Computed values

Ba4MnTaO8 in Cmmm, no. 65
functional: r2SCAN+U
remark: elastically unstable
second-order elastic constant C11: 197 GPa
second-order elastic constant C12: 68.6 GPa
second-order elastic constant C13: 59.6 GPa
second-order elastic constant C22: 193 GPa
second-order elastic constant C23: 64.9 GPa
second-order elastic constant C33: 198 GPa

TiPdZn in I4mm
functional: DFT-r2SCAN
AFM–PM transition temperature T_N: 165 K
T_MF: 203 K
asymptotic Curie temperature: 130 K
width of the magnon spectrum: 258 meV
maximum magnon velocity: 30 km s⁻¹

YTiAl4 in F-43m, no. 216
functional: DFT-r2SCAN
absorption cross section per unit volume of a small sphere in water from 400 to 700 nm: 11 μm²/μm³
absorption cross section per unit volume of a small sphere in water from 700 to 1350 nm: 3.4 μm²/μm³

Sr2Ni3RhSb4 in P-4m2
functional: DFT-r2SCAN
strontium electric field gradient (V_zz): -0.67 ×10²¹ V/m²
EFG asymmetry parameter η at the Sr site: 0.29
magnitude of C_Q(Sr): 4.95 MHz
highest nuclear quadrupole resonance frequency of strontium: 0.819 MHz
rhodium electric field gradient (V_zz): 0.51 ×10²¹ V/m²
EFG asymmetry parameter η at the Rh site: 0.00

Fe4Pd15Bi in P4/mmm, no. 123
functional: DFT-r2SCAN
Fermi-level density of states: 0.42 per eV per atom

CaBi6V4O20 in P-1, no. 2
functional: DFT-r2SCAN
calcium electric field gradient (V_zz): 2.77 ×10²¹ V/m²
EFG asymmetry parameter η at the Ca site: 0.94
magnitude of C_Q(Ca): 2.73 MHz
highest nuclear quadrupole resonance frequency of calcium: 0.530 MHz

Ti3TaIn2 in P4/mmm, no. 123
functional: DFT-r2SCAN
Ti-3d N(E_F) per eV per Ti atom: 0.56
Ta-5d N(E_F) per eV per Ta atom: 0.46
In-5s N(E_F) per eV per In atom: 0.006
In-5p N(E_F) per eV per In atom: 0.11

Sc6NiIn2 in P-62m, no. 189
functional: DFT-r2SCAN
remark: metallic, and in good metals electrons carry most of the heat
bulk/shear modulus ratio: 1.86
P-wave velocity V_P: 5.19 km s⁻¹
shear sound velocity: 2.90 km s⁻¹
average sound velocity: 3.23 km s⁻¹
Debye characteristic temperature: 342 K
κ_L,min: 0.77 W m-1 K-1

Zr2FeH5 in P4/ncc, no. 130
functional: DFT-r2SCAN
bulk modulus: 138 GPa

Cu2PuCl6 in P21/c, no. 14
functional: r2SCAN+U+rVV10
VBM-referenced center of mass of the occupied Cl 3p partial DOS: -2.95 eV

BaLaNi2Sb2 in P-3m1, no. 164
functional: r2SCAN+rVV10
remark: metallic, and in good metals electrons carry most of the heat
bulk/shear modulus ratio: 2.37
P-wave velocity V_P: 4.04 km s⁻¹
shear sound velocity: 2.10 km s⁻¹
average sound velocity: 2.35 km s⁻¹
Debye characteristic temperature: 237 K
κ_L,min: 0.53 W m-1 K-1

Co3Ni4Ir2 in C2/m, no. 12
functional: DFT-r2SCAN
occupation n_3d per Co atom: 7.7
occupied Co 3d band centre relative to E_F: -2.93 eV
occupation n_3d per Ni atom: 8.8
occupied Ni 3d band centre relative to E_F: -2.36 eV
occupation n_5d per Ir atom: 8.1
occupied Ir 5d band centre relative to E_F: -3.59 eV

Mn3Ni4Ge4 in Immm, no. 71
functional: DFT-r2SCAN
Ni–Ge nearest-neighbor distance: 2.29 Å
Mn–Ge nearest-neighbor distance: 2.67 Å

Zr2CuB2 in Cmmm, no. 65
functional: DFT-r2SCAN
Re ε_r at 633 nm wavelength: 3.2
imaginary relative permittivity (2nk) at 633 nm: 13

Y5PTe4 in I4/mmm, no. 139
functional: r2SCAN+rVV10
interband part of Im ε(ω) at a photon energy of 0.5 eV: 17
interband part of Im ε(ω) at a photon energy of 0.75 eV: 11
interband part of Im ε(ω) at a photon energy of 1 eV: 7.7
interband part of Im ε(ω) at a photon energy of 1.25 eV: 7.6
interband part of Im ε(ω) at a photon energy of 1.5 eV: 6.7
interband part of Im ε(ω) at a photon energy of 2 eV: 5.2

BaAuGa3 in I4mm, no. 107
functional: DFT-r2SCAN
occupation n_4p per Ga atom: 2.3
occupied Ga 4p band centre relative to E_F: -3.00 eV